Computed values

1. NiAl, (110) film, with a thickness of about 8 Å: PW91 work function 4.74 eV
2. SiC2 (P-3m1), (11-20) surface, 5.8 Å film: WC work function 4.62 eV